Simulation summary

- CsCdAs (P63/mmc): r2SCAN+rVV10 with independent particles and HSE06's gap, at long wavelengths independent-particle birefringence Δn in the long-wavelength limit 1.288, n(0) (IPA) 3.20